Relaxed structures from a DFT study of these cases:
- an O vacancy with added 2 F near the interface of monoclinic HfO2(001) on amorphous SiO2
- an O vacancy near the interface of monoclinic HfO2(001) on amorphous SiO2

They can include metastable forms and reference structures, such as a clean host or a free molecule. Learned potentials proposed many of the starting structures, and made any amorphous part.

A periodic cell (F2Hf50O177Si39, charge +1, net moment 1 μB), relaxed in r2SCAN:
268
Lattice="11.4649 0 0 0.1224 11.5557 0 0 0 26.6217" pbc="T T T"
O 0.527 4.072 0.036
O 10.47 1.834 0.085
O 2.872 8.637 0.067
O 7.929 8.851 0.121
O 3.428 11.304 0.086
O 1.185 6.711 0.207
O 6.095 4.156 0.282
O 2.754 2.28 0.497
O 0.576 9.286 0.505
O 7.437 0.253 0.609
O 9.64 5.27 0.56
O 5.476 7.004 0.723
Hf 5.662 11.406 0.665
Hf 3.563 6.777 0.89
Hf 9.98 9.011 0.967
Hf 0.756 2.227 1.206
Hf 7.71 4.499 1.213
Hf 9.104 0.793 1.388
Hf 4.682 3.189 1.364
Hf 2.385 10.088 1.538
Hf 0.12 5.576 1.578
O 3.571 4.91 1.73
Hf 6.813 7.994 1.677
O 1.158 0.301 1.763
O 8.272 2.695 1.786
O 5.829 9.729 1.877
O 10.61 7.348 1.996
O 5.445 1.45 2.35
O 10.108 10.691 2.392
O 0.889 3.765 2.532
O 7.732 6.162 2.461
O 3.266 8.344 2.548
O 10.784 1.749 2.729
O 8.597 8.671 2.727
O 6.265 4.032 2.805
O 1.629 6.272 2.846
O 3.828 10.966 2.773
O 3.522 2.864 3.219
O 8.118 0.562 3.279
O 10.329 5.128 3.264
O 1.239 9.742 3.291
O 5.864 7.581 3.484
Hf 0.185 0 3.642
Hf 7.112 2.299 3.663
Hf 2.595 4.627 3.682
Hf 9.478 6.972 3.708
Hf 4.81 9.351 3.729
Hf 3.947 1.059 4.008
Hf 10.827 3.347 4.141
Hf 1.745 7.931 4.125
Hf 8.645 10.304 4.09
Hf 6.303 5.691 4.161
O 1.905 0.814 4.382
O 8.819 3.053 4.488
O 4.298 5.407 4.462
O 6.629 10.029 4.457
O 11.199 7.602 4.552
O 5.839 1.322 5.027
O 10.523 10.548 5.049
O 1.28 3.644 5.09
O 8.206 5.925 5.123
O 3.624 8.261 5.147
O 11.112 1.464 5.331
O 4.349 10.74 5.338
O 6.563 3.79 5.375
O 2.034 6.074 5.42
O 8.917 8.387 5.387
O 3.561 2.051 5.894
O 8.252 11.299 5.93
O 10.474 4.311 6.001
O 5.939 6.603 6.049
O 1.345 8.92 5.985
Hf 1.557 1.754 6.26
Hf 8.449 4.054 6.336
Hf 6.256 10.967 6.286
Hf 3.908 6.37 6.352
Hf 10.817 8.605 6.354
Hf 9.873 0.42 6.699
Hf 5.279 2.759 6.692
Hf 3.091 9.692 6.718
Hf 0.747 5.053 6.767
Hf 7.688 7.344 6.796
O 2.07 11.459 6.997
O 8.894 2.218 7.118
O 4.322 4.545 7.127
O 6.707 9.137 7.123
O 11.177 6.771 7.154
O 6.169 1.063 7.658
O 1.622 3.345 7.714
O 10.849 10.281 7.652
O 8.542 5.638 7.79
O 3.985 7.966 7.753
O 4.764 10.542 7.929
O 0.042 1.309 7.954
O 6.955 3.633 7.985
O 2.404 5.936 8.035
O 9.317 8.191 8.069
O 8.784 0.086 8.543
O 4.249 2.461 8.538
O 2.131 9.435 8.552
O 11.18 4.721 8.714
O 6.616 7.031 8.688
Hf 7.834 1.872 8.891
Hf 3.26 4.216 8.948
Hf 5.643 8.822 8.938
Hf 1.058 11.139 8.863
Hf 10.25 6.497 9.091
Hf 4.659 0.619 9.281
Hf 9.357 9.849 9.348
Hf 0.101 2.855 9.39
Hf 7.022 5.189 9.395
Hf 2.488 7.611 9.364
O 2.654 0.372 9.625
O 0.471 7.547 9.563
O 9.55 2.519 9.831
O 7.376 9.49 9.786
O 4.989 4.925 9.877
O 11.23 10.139 10.206
O 6.545 0.837 10.277
O 1.945 3.28 10.326
O 8.831 5.412 10.428
O 4.413 7.751 10.409
O 0.415 0.973 10.547
O 7.248 3.304 10.537
O 5.11 10.239 10.516
O 2.682 5.696 10.675
O 9.629 7.891 10.793
O 4.263 1.669 11.069
O 2.11 8.77 11.127
F 11.315 5.958 11.217
O 8.946 10.919 11.186
O 11.204 3.526 11.444
Hf 2.259 1.241 11.535
O 6.606 6.169 11.541
Hf 9.171 3.604 11.597
Hf 4.586 5.931 11.639
Hf 0.159 8.258 11.6
Hf 7.043 10.425 11.632
Hf 6.064 2.212 11.804
Hf 3.849 9.446 11.907
Hf 10.747 11.497 11.867
Hf 1.371 4.681 11.959
Hf 8.343 6.983 12.147
O 2.975 11.121 12.259
O 4.929 3.896 12.534
O 7.496 8.703 12.478
O 11.044 9.774 12.688
O 9.597 1.604 12.808
O 2.429 2.923 12.843
O 1.335 6.986 12.797
O 7.138 0.683 12.887
O 7.626 3.09 13.047
O 9.294 5.134 12.981
O 3.959 7.665 13.038
O 5.419 10.496 13.088
O 0.705 0.641 13.163
O 3.08 5.375 13.307
Si 3.885 3.113 13.547
O 4.72 1.612 13.586
Si 8.212 1.688 13.649
O 10.746 7.222 13.603
F 0.171 4.873 13.74
Si 2.673 6.902 13.716
Si 5.008 0.07 14.223
Si 10.168 5.764 14.212
O 1.611 9.818 14.339
O 8.708 6.831 14.532
Si 0.865 11.299 14.499
O 10.807 11.043 15.043
O 3.885 11.085 15.048
O 3.757 3.444 15.085
O 2.343 7.425 15.211
O 8.168 1.681 15.269
O 6.114 0.237 15.376
Si 1.658 8.839 15.65
O 10.331 5.138 15.71
O 9.04 9.184 15.725
O 1.519 0.433 15.766
Si 8.516 7.673 15.948
Si 10.435 9.89 16.123
Si 6.855 1.382 16.229
O 0.131 8.738 16.164
Si 2.938 11.181 16.338
O 5.947 2.729 16.392
O 6.987 7.687 16.427
Si 4.554 3.574 16.474
O 4.747 5.166 16.659
O 2.54 9.652 16.751
Si 10.407 5.742 17.228
O 9.335 6.958 17.156
O 0.419 6.33 17.506
O 3.506 0.404 17.555
O 3.544 3.037 17.605
O 4.746 7.677 17.622
O 10.325 10.576 17.558
O 7.19 0.788 17.689
Si 6.261 8.252 17.771
O 6.51 9.839 17.798
Si 4.364 6.119 17.915
O 2.829 6.001 18.332
Si 3.137 1.72 18.438
O 10.116 4.694 18.446
Si 7.082 11.068 18.694
O 1.566 1.674 18.782
Si 1.354 6.363 18.831
O 5.29 5.552 19.11
Si 10.117 10.704 19.147
O 6.816 7.672 19.193
O 8.512 10.761 19.403
O 1.348 7.808 19.524
O 10.771 0.469 19.634
O 4.052 1.727 19.75
O 5.943 11.307 19.811
Si 10.857 4.431 19.904
O 0.77 5.282 19.88
O 10.795 9.45 19.916
Si 0.494 1.496 19.993
Si 6.316 6.378 20.037
O 11.217 2.9 20.188
O 7.573 5.456 20.394
Si 0.777 8.965 20.474
O 1.881 10.164 20.47
Si 4.906 0.743 20.7
O 9.939 4.875 21.157
O 1.315 1.015 21.32
O 5.502 6.737 21.406
O 5.987 1.644 21.49
Si 2.299 11.219 21.647
O 3.908 11.509 21.601
Si 8.43 5.002 21.687
O 5.278 4.125 21.93
O 0.599 8.477 22.014
O 7.811 3.578 22.227
Si 6.31 2.951 22.371
Si 5.057 5.629 22.505
O 8.335 6.177 22.818
O 3.555 5.761 23.027
O 1.801 10.551 23.06
Si 0.779 9.301 23.399
O 5.987 5.773 23.826
O 6.039 2.437 23.892
O 10.81 9.81 23.928
Si 7.355 6.563 24.066
O 10.104 0.685 24.313
O 1.668 4.737 24.334
O 7.058 8.123 24.308
O 11.254 2.963 24.394
Si 3.204 5.166 24.505
O 8.291 10.351 24.472
O 3.504 1.395 24.571
O 1.317 8.341 24.582
O 10.64 5.454 24.763
Si 9.813 10.738 24.78
Si 4.776 2.405 24.878
O 4.091 3.858 24.894
Si 0.312 4.35 25.049
Si 11.075 1.594 25.187
Si 7.262 9.401 25.298
O 8.074 5.986 25.415
O 3.471 6.223 25.646
O 1.101 1.034 25.662
O 5.937 10.207 25.702
Si 9.649 6.18 25.806
Si 2.733 1.067 25.964
O 10.107 7.693 26.006
Si 1.372 8.192 26.184
O 5.184 1.817 26.356
O 9.971 10.748 26.402

A periodic cell (F2Hf50O177Si39, charge -1, net moment 1 μB), relaxed in r2SCAN:
268
Lattice="11.4649 0 0 0.1224 11.5557 0 0 0 26.6217" pbc="T T T"
O 10.489 1.838 0.104
O 0.523 4.084 0.052
O 2.865 8.65 0.088
O 7.927 8.834 0.109
O 3.442 11.323 0.076
O 1.157 6.731 0.192
O 6.158 4.171 0.297
O 2.768 2.297 0.507
O 9.634 5.301 0.523
O 0.575 9.31 0.524
O 7.441 0.246 0.635
Hf 5.663 11.407 0.714
O 5.444 7.009 0.765
Hf 3.53 6.788 0.963
Hf 9.983 9.018 0.985
Hf 0.774 2.236 1.229
Hf 7.758 4.49 1.251
Hf 9.116 0.786 1.412
Hf 4.732 3.204 1.393
Hf 0.127 5.587 1.589
Hf 2.404 10.108 1.553
O 3.601 4.896 1.728
Hf 6.82 7.977 1.686
O 1.178 0.313 1.761
O 8.309 2.686 1.801
O 5.861 9.721 1.882
O 10.614 7.35 1.99
O 5.476 1.449 2.361
O 10.133 10.687 2.4
O 0.912 3.777 2.54
O 7.753 6.162 2.474
O 3.294 8.363 2.555
O 10.808 1.752 2.739
O 8.611 8.672 2.721
O 3.877 10.981 2.746
O 6.295 4.021 2.82
O 1.689 6.29 2.791
O 3.562 2.872 3.232
O 8.152 0.564 3.295
O 10.344 5.129 3.254
O 1.273 9.758 3.295
O 5.9 7.588 3.503
Hf 0.21 0.013 3.665
Hf 7.146 2.299 3.7
Hf 2.616 4.63 3.693
Hf 9.491 6.98 3.727
Hf 4.843 9.358 3.743
Hf 3.979 1.064 4.029
Hf 1.774 7.936 4.136
Hf 8.673 10.298 4.111
Hf 10.85 3.349 4.17
Hf 6.329 5.689 4.192
O 1.939 0.82 4.37
O 4.325 5.412 4.444
O 6.656 10.042 4.446
O 8.848 3.058 4.497
O 11.227 7.6 4.531
O 5.875 1.323 5.035
O 10.556 10.552 5.049
O 1.313 3.645 5.087
O 8.242 5.925 5.137
O 3.655 8.264 5.137
O 11.147 1.464 5.33
O 4.379 10.747 5.325
O 6.6 3.79 5.385
O 2.057 6.075 5.377
O 8.947 8.388 5.372
O 3.6 2.039 5.902
O 8.283 11.283 5.935
O 10.503 4.303 6.008
O 1.374 8.912 5.969
O 5.965 6.579 6.058
Hf 1.59 1.754 6.279
Hf 6.285 10.956 6.304
Hf 8.474 4.054 6.382
Hf 3.925 6.365 6.357
Hf 10.845 8.592 6.366
Hf 9.905 0.405 6.726
Hf 5.321 2.758 6.725
Hf 3.119 9.692 6.725
Hf 0.783 5.052 6.789
Hf 7.715 7.335 6.825
O 2.106 11.461 6.981
O 8.931 2.208 7.11
O 4.351 4.532 7.103
O 11.208 6.765 7.136
O 6.714 9.115 7.084
O 10.892 10.259 7.647
O 6.208 1.045 7.659
O 1.657 3.33 7.701
O 4.012 7.962 7.729
O 8.586 5.63 7.814
O 0.079 1.291 7.944
O 4.792 10.536 7.916
O 7.001 3.623 8
O 2.437 5.929 7.971
O 9.344 8.185 8.035
O 8.833 0.069 8.538
O 2.146 9.442 8.518
O 4.297 2.457 8.552
O 11.241 4.722 8.712
O 6.675 7.041 8.692
Hf 7.881 1.86 8.905
Hf 5.663 8.813 8.95
Hf 1.085 11.128 8.875
Hf 3.321 4.232 8.961
Hf 10.278 6.502 9.128
Hf 4.698 0.606 9.296
Hf 0.142 2.847 9.393
Hf 2.501 7.611 9.366
Hf 9.391 9.802 9.374
Hf 7.087 5.212 9.493
O 0.478 7.558 9.545
O 2.701 0.34 9.623
O 7.387 9.547 9.722
O 9.61 2.46 9.819
O 5.048 4.931 9.819
O 11.257 10.153 10.204
O 6.59 0.831 10.271
O 2.03 3.21 10.28
O 4.446 7.789 10.374
O 0.472 0.953 10.544
O 7.306 3.271 10.539
O 8.967 5.343 10.461
O 2.657 5.817 10.549
O 5.131 10.261 10.509
O 9.641 7.899 10.738
O 4.314 1.622 11.099
O 2.132 8.768 11.088
O 8.968 10.91 11.178
F 0.069 5.944 11.258
O 11.293 3.492 11.407
Hf 2.308 1.184 11.547
O 6.683 6.043 11.502
Hf 9.255 3.571 11.604
Hf 4.575 5.845 11.634
Hf 7.041 10.46 11.6
Hf 0.152 8.197 11.667
Hf 6.12 2.213 11.818
Hf 1.605 4.586 11.848
Hf 3.874 9.386 11.879
Hf 10.774 11.474 11.853
Hf 8.338 7.009 12.325
O 2.998 11.075 12.281
O 7.45 8.723 12.358
O 5.015 3.83 12.624
O 11.062 9.776 12.707
O 9.628 1.558 12.832
O 7.163 0.655 12.899
O 2.501 2.846 12.863
O 7.641 3.047 13.05
O 1.372 7.307 13.014
O 4.065 7.666 13.036
O 9.439 4.827 13.141
O 5.434 10.465 13.106
O 0.705 0.63 13.173
O 3.068 5.439 13.253
O 10.348 7.128 13.257
Si 3.948 3.028 13.571
O 4.724 1.535 13.658
Si 8.239 1.664 13.655
F 0.47 4.924 13.682
Si 2.739 6.975 13.723
Si 10.49 5.689 13.973
O 8.009 6.814 14.348
Si 5.137 11.55 14.266
O 1.66 9.85 14.36
Si 0.857 11.287 14.503
O 3.785 3.49 15.077
O 3.93 10.985 15.146
O 10.816 10.984 15.089
O 8.18 1.664 15.284
O 2.533 7.466 15.278
O 6.134 0.208 15.408
O 8.996 9.02 15.47
O 10.515 5.375 15.559
Si 1.671 8.809 15.615
O 1.535 0.474 15.736
Si 8.204 7.606 15.718
O 0.103 8.58 15.95
Si 10.369 9.69 15.971
Si 6.86 1.381 16.229
O 5.957 2.738 16.394
O 6.77 7.872 16.397
Si 2.892 11.163 16.354
Si 4.575 3.604 16.466
O 4.757 5.193 16.712
O 2.384 9.677 16.811
O 8.999 6.83 16.944
Si 10.258 5.841 17.093
O 10.168 10.203 17.482
O 3.445 0.394 17.585
O 3.549 3.049 17.577
O 0.121 6.585 17.636
O 7.175 0.813 17.713
O 4.575 7.733 17.657
Si 6.093 8.327 17.772
Si 4.198 6.166 17.888
O 6.333 9.912 17.874
O 2.62 6.002 18.119
O 10.019 4.657 18.219
Si 3.096 1.751 18.402
O 1.515 1.765 18.708
Si 7.029 11.102 18.718
Si 1.208 6.352 18.799
Si 10.062 10.557 19.036
O 4.993 5.65 19.203
O 6.669 7.689 19.167
O 10.782 0.344 19.344
O 8.474 10.722 19.375
O 3.98 1.77 19.74
Si 10.711 4.356 19.69
O 0.674 5.13 19.719
O 1.342 7.686 19.681
Si 0.38 1.456 19.823
O 10.751 9.378 19.919
O 5.937 11.392 19.875
O 10.976 2.8 19.995
Si 6.143 6.422 20.024
O 7.384 5.444 20.31
Si 0.727 8.91 20.507
O 1.826 10.112 20.46
Si 4.821 0.796 20.705
O 9.8 4.868 20.931
O 1.16 0.984 21.186
O 5.853 1.701 21.544
O 5.45 6.81 21.45
Si 8.328 5.022 21.552
Si 2.189 11.235 21.587
O 3.793 11.552 21.563
O 5.218 4.187 21.976
O 0.535 8.484 22.062
O 7.752 3.605 22.155
Si 6.252 3.006 22.387
Si 5.026 5.696 22.549
O 8.291 6.211 22.678
O 1.703 10.616 23.026
O 3.537 5.828 23.098
Si 0.73 9.341 23.419
O 6 5.833 23.834
O 6.067 2.498 23.922
O 10.756 9.821 23.95
Si 7.387 6.616 23.986
O 10.109 0.706 24.332
O 7.094 8.176 24.254
O 11.231 2.986 24.413
O 1.704 4.682 24.362
O 8.261 10.416 24.502
O 3.532 1.445 24.586
Si 3.212 5.189 24.565
O 1.321 8.413 24.599
O 10.702 5.502 24.753
Si 9.788 10.771 24.809
Si 4.807 2.444 24.916
O 4.139 3.905 24.937
Si 0.326 4.36 25.067
Si 11.084 1.611 25.206
O 8.14 6.03 25.298
Si 7.253 9.419 25.306
O 1.121 1.058 25.646
O 3.442 6.248 25.702
O 5.924 10.206 25.726
Si 9.681 6.22 25.776
Si 2.751 1.095 25.971
O 10.132 7.732 25.994
Si 1.365 8.22 26.199
O 5.214 1.838 26.38
O 9.963 10.767 26.423

A periodic cell (F2Hf50O177Si39, charge -2), relaxed in r2SCAN:
268
Lattice="11.4649 0 0 0.1224 11.5557 0 0 0 26.6217" pbc="T T T"
O 10.506 1.823 0.106
O 0.533 4.077 0.057
O 2.869 8.646 0.088
O 7.931 8.822 0.109
O 3.458 11.318 0.084
O 1.159 6.731 0.182
O 6.166 4.173 0.3
O 2.779 2.291 0.508
O 9.636 5.295 0.515
O 0.579 9.303 0.524
O 7.455 0.232 0.632
Hf 5.674 11.399 0.717
O 5.434 7.008 0.776
Hf 3.521 6.78 0.973
Hf 9.985 9.01 0.988
Hf 0.784 2.224 1.237
Hf 7.765 4.481 1.258
Hf 9.123 0.779 1.419
Hf 4.74 3.198 1.401
Hf 0.129 5.582 1.593
Hf 2.405 10.097 1.565
O 3.598 4.884 1.726
Hf 6.815 7.973 1.694
O 1.184 0.303 1.766
O 8.313 2.674 1.798
O 5.856 9.718 1.886
O 10.612 7.341 1.987
O 5.475 1.434 2.357
O 10.135 10.676 2.397
O 0.911 3.768 2.541
O 7.748 6.156 2.47
O 3.29 8.351 2.563
O 10.809 1.737 2.738
O 8.609 8.664 2.722
O 6.294 4.007 2.82
O 1.688 6.281 2.793
O 3.868 10.966 2.766
O 3.565 2.862 3.237
O 10.339 5.118 3.245
O 8.151 0.553 3.295
O 1.272 9.746 3.306
O 5.901 7.583 3.51
Hf 0.202 0 3.679
Hf 7.136 2.284 3.708
Hf 2.611 4.618 3.704
Hf 9.484 6.971 3.733
Hf 4.836 9.348 3.763
Hf 3.967 1.051 4.044
Hf 8.665 10.287 4.124
Hf 10.844 3.336 4.174
Hf 6.32 5.677 4.2
Hf 1.768 7.924 4.158
O 1.928 0.81 4.373
O 4.315 5.41 4.439
O 8.84 3.042 4.492
O 11.221 7.592 4.533
O 6.648 10.037 4.45
O 5.866 1.312 5.037
O 1.306 3.63 5.086
O 8.232 5.917 5.127
O 10.55 10.539 5.055
O 3.651 8.254 5.155
O 11.135 1.453 5.335
O 4.371 10.731 5.346
O 6.59 3.779 5.381
O 2.05 6.063 5.383
O 8.938 8.379 5.371
O 3.585 2.01 5.908
O 8.273 11.268 5.941
O 10.489 4.292 5.994
O 1.369 8.881 6.001
O 5.951 6.559 6.062
Hf 1.574 1.732 6.296
Hf 6.274 10.945 6.324
Hf 8.461 4.029 6.385
Hf 3.912 6.35 6.38
Hf 10.83 8.581 6.382
Hf 5.301 2.748 6.738
Hf 9.888 0.397 6.756
Hf 0.765 5.033 6.795
Hf 7.7 7.323 6.834
Hf 3.114 9.67 6.765
O 2.083 11.427 6.98
O 8.909 2.193 7.118
O 4.308 4.511 7.084
O 11.191 6.749 7.134
O 6.696 9.102 7.087
O 6.187 1.027 7.668
O 1.647 3.316 7.691
O 10.882 10.24 7.658
O 8.566 5.612 7.792
O 4.001 7.93 7.764
O 4.783 10.514 7.937
O 0.068 1.279 7.952
O 6.981 3.601 7.99
O 2.406 5.917 7.996
O 9.33 8.169 8.034
O 4.285 2.452 8.543
O 8.819 0.056 8.552
O 2.182 9.435 8.589
O 11.21 4.693 8.679
O 6.666 7.031 8.689
Hf 7.846 1.843 8.943
Hf 1.081 11.123 8.901
Hf 3.266 4.214 8.98
Hf 5.66 8.808 8.972
Hf 10.263 6.479 9.126
Hf 4.666 0.601 9.312
Hf 0.119 2.836 9.424
Hf 2.474 7.575 9.423
Hf 9.393 9.782 9.398
Hf 7.07 5.177 9.473
O 0.485 7.561 9.534
O 2.668 0.379 9.601
O 7.375 9.549 9.715
O 9.575 2.444 9.815
O 5.018 4.941 9.779
O 11.263 10.154 10.213
O 6.549 0.804 10.306
O 1.978 3.23 10.293
O 8.927 5.332 10.413
O 4.461 7.764 10.422
O 7.26 3.254 10.548
O 0.453 0.951 10.559
O 2.715 5.701 10.601
O 5.094 10.21 10.559
O 9.667 7.906 10.723
O 4.248 1.65 11.044
F 11.393 5.914 11.061
O 2.122 8.645 11.204
O 8.976 10.873 11.189
O 11.206 3.494 11.408
O 6.678 6.074 11.467
Hf 2.292 1.236 11.572
Hf 9.149 3.538 11.621
Hf 4.659 5.963 11.58
Hf 7.034 10.405 11.637
Hf 0.136 8.118 11.73
Hf 6.022 2.121 11.902
Hf 10.779 11.441 11.868
Hf 1.321 4.7 12.012
Hf 3.863 9.351 11.989
O 2.93 11.046 12.195
O 7.477 8.68 12.33
O 5.026 3.883 12.41
Hf 8.422 6.946 12.354
O 11.091 9.73 12.717
O 9.601 1.555 12.802
O 2.417 2.95 12.849
O 7.202 0.542 12.935
O 1.452 6.812 12.887
O 4.018 7.459 13.039
O 7.588 2.98 13.07
O 9.324 4.901 13.058
O 3.264 5.213 13.126
O 0.651 0.79 13.168
O 10.41 7.063 13.195
O 5.391 10.398 13.173
Si 3.776 3.623 13.437
O 4.829 1.52 13.53
Si 8.228 1.606 13.657
Si 10.759 5.46 13.736
Si 2.712 6.746 13.933
Si 5.017 0.067 14.238
O 7.959 6.885 14.309
O 1.571 10.17 14.367
Si 0.66 0.016 14.57
O 3.959 3.48 14.999
O 2.641 7.982 15.041
F 2.31 5.711 15.147
O 3.85 11.197 15.095
O 10.74 11.169 15.106
O 8.194 1.63 15.285
O 6.101 0.215 15.448
O 10.631 5.229 15.394
O 9.017 9.082 15.403
Si 1.665 9.1 15.572
Si 8.284 7.634 15.668
O 1.48 0.746 15.791
O 0.122 8.755 15.927
Si 10.345 9.81 15.94
Si 6.865 1.389 16.227
Si 2.865 11.397 16.33
O 6.022 2.779 16.431
Si 4.656 3.665 16.418
O 6.901 7.867 16.464
O 4.841 5.26 16.648
O 9.169 6.819 16.782
O 2.326 9.936 16.818
Si 10.392 5.777 16.891
O 0.245 6.543 17.447
O 3.596 3.184 17.542
O 10.09 10.264 17.467
O 3.496 0.559 17.56
O 4.65 7.78 17.631
O 7.209 0.85 17.719
Si 4.266 6.211 17.836
Si 6.171 8.358 17.785
O 6.411 9.94 17.884
O 10.099 4.667 18.107
O 2.701 6.066 18.118
Si 3.153 1.9 18.394
O 1.575 1.894 18.72
Si 1.243 6.394 18.691
Si 7.06 11.154 18.724
Si 10.07 10.642 19.018
O 5.05 5.671 19.151
O 6.698 7.736 19.21
O 10.835 0.417 19.259
O 8.499 10.822 19.426
Si 10.739 4.411 19.6
O 0.691 5.202 19.648
O 1.291 7.75 19.562
O 4.04 1.892 19.734
Si 0.412 1.528 19.785
O 5.927 11.436 19.847
O 10.761 9.474 19.915
O 10.999 2.862 19.97
Si 6.158 6.444 20.015
O 7.383 5.452 20.305
O 1.855 10.139 20.427
Si 0.737 8.952 20.455
Si 4.837 0.859 20.679
O 9.81 4.915 20.844
O 1.156 1.013 21.156
O 5.438 6.809 21.436
O 3.67 0.064 21.521
Si 8.36 5.04 21.519
Si 2.195 11.27 21.549
O 5.893 1.708 21.552
O 5.238 4.184 21.971
O 0.572 8.502 22.014
O 7.786 3.626 22.146
Si 6.287 3.018 22.386
Si 5.038 5.694 22.538
O 8.324 6.224 22.655
O 1.715 10.637 22.991
O 3.554 5.82 23.102
Si 0.752 9.351 23.382
O 6.027 5.835 23.811
O 6.095 2.513 23.924
O 10.771 9.819 23.914
Si 7.414 6.618 23.962
O 7.111 8.174 24.244
O 10.127 0.698 24.331
O 11.249 2.976 24.419
O 1.721 4.671 24.366
O 8.278 10.406 24.498
O 3.557 1.442 24.591
Si 3.229 5.184 24.57
O 1.334 8.435 24.583
O 10.722 5.495 24.753
Si 9.808 10.757 24.798
Si 4.832 2.444 24.917
O 4.158 3.902 24.939
Si 0.342 4.352 25.072
Si 11.103 1.599 25.209
O 8.161 6.024 25.272
Si 7.267 9.412 25.304
O 1.14 1.045 25.641
O 3.451 6.244 25.705
O 5.938 10.202 25.72
Si 9.693 6.215 25.769
Si 2.77 1.089 25.974
O 10.139 7.729 25.986
Si 1.371 8.222 26.188
O 5.234 1.838 26.381
O 9.98 10.748 26.411
